BaSrBi2S5 (Cm) by r²SCAN+D3(BJ)-ATM (remark: doubtful: it includes the strain energy of another functional's geometry) => ΔH_mix relative to Ba2Bi2S5 (C2/m) and Sr2Bi2S5 (C2/m) 3.524 meV atom⁻¹